Computed values

- CuPN2 (I-42d, no. 122), -2.4% strain applied along the [001] axis: HSE06 volume 9.5 Å³ per atom
- BiLi3S4 (I4/mmm, no. 139): optB88-vdW density of states N(E) averaged over approximately EF ± 0.2 eV 0.752 states/eV per atom
- Ga3Pd2Gd (P6/mmm, no. 191): SevenNet-l3i5 (machine-learned potential) elastic stiffness coefficient c44 26.76 GPa, Poisson's ratio νH in the Hill approximation 0.364, speed of sound (longitudinal, polycrystalline) 4.230 km s⁻¹, transverse wave speed cT in a polycrystalline solid 1.956 km s⁻¹, ΘD (elastic) 250.3 K
- Sn3Si2GeN8 (Cm, no. 8): DD-RSH-CAM calculated band gap 2.72 eV
- hexagonal diamond Si (P6_3/mmc, no. 194): r²SCAN lowest q = 0 optical phonon frequency ν_opt (minus sign if imaginary) 109.5 cm-1
- Bi2RuAlO6 (R-3): HSEsol largest on-site spin moment 0.762 μ_B
- SiP (C2/m): r2SCAN+D3(BJ) total-energy difference E − E_Cmc21 -0.390 meV per atom
- CuSn3Zn2O6 (Cmm2): r2SCAN+D3(BJ) (remark: doubtful) net magnetization 0.08 μB per atom
- Ir2GaHf (Fm-3m, no. 225): CHGNet 0.3.0 (machine-learned potential) (remark: doubtful: the cell is unstable against strain in DFT) elastic stiffness coefficient c11 187.6 GPa, elastic stiffness coefficient c12 214.4 GPa, elastic stiffness coefficient c44 -473.1 GPa
- Pt7Nb6 (R-3m, no. 166): PET-OMat-S (machine-learned potential) (remark: without LO-TO splitting) highest Γ-point phonon frequency 258 cm-1
- C6H21BN3P (Cc): optPBE-vdW formation energy from the elements -0.16 eV per atom
- MgPbS2 (P3m1, no. 156), under 4 GPa: PBEsol electron effective mass 0.46 m_0